Calculated properties

lakargiite (calcium zirconate), (001) face, film thickness 8.3 Å by r2SCAN+rVV10 -> EA 1.9 eV
ordered TaMoS1.5Se2.5 in P3m1, neutral S(Se) center (site 1 of 5), supercell of 48 atoms by DFT (LDA) -> density of electronic states g(E) within roughly 0.4 eV on either side of the Fermi level 0.374 states/eV per atom
GaGe2Bi in I-42d, As(Ge) center, site fraction 1/16 by MACE-MPA-0 (machine-learned potential) -> substitution energy -0.3 eV
La5Cu2Bi in I4/mcm, Ba substituting for La (12-fold site), 1 in 20 by BEEF-vdW (remark: doubtful: it includes the strain energy of another functional's geometry) -> substitution energy 0.6 eV
Ca-Au-Ga-Al compound CaAu2GaAl in P4/nmm, (100) face, film thickness 4.3 Å by DFT-r2SCAN (remark: doubtful) -> density of electronic states g(E) within roughly 0.2 eV on either side of the Fermi level 0.441 states/eV per atom
barium copper chromium arsenide (BaCuCrAs2) in I-4m2, neutral V(Cr) center, 25-atom simulation cell, with respect to the elemental phases by r2SCAN+rVV10 (remark: doubtful: it includes the strain energy of another functional's geometry) -> formation energy 1.3 eV
strontium gold phosphide (SrAuP) in P63/mmc, (11-20) face, film thickness 8.6 Å by DFT (LDA) -> E_vac − E_VBM 3.8 eV
Hf3Nb4C2N5 in P1, O(N) center (site 3 of 5), site fraction 1/10 by SevenNet-0 (machine-learned potential) -> substitution energy -1.4 eV